DFT results

Q: What does r2SCAN meta-GGA give for the (100) surface of PtGeSe in Pca21 (ending in GeSe over Pt)?
A: The γ_surf is 1.1 J/m^2.